RPBE predicts that diffusion of H along the fcc Au Σ5 (310)[001] symmetric tilt GB (remark: the same calculation in r2SCAN missed its lab check) has a H interstitial migration barrier along [001] of 0.13 eV and a H interstitial migration barrier along [1-30] of 0.23 eV.
RPBE+D4 predicts that H diffusion in Rh (bulk) (remark: the same calculation in r2SCAN missed its lab check) has a migration barrier of interstitial H of 0.50 eV.
r²SCAN gives H diffusion along the Σ7 (321)[-111] symmetric tilt grain boundary in bcc Mo (remark: this method missed its lab check) a H interstitial migration barrier along [-111] of 0.18 eV and a H interstitial migration barrier along [1-45] of 1.00 eV.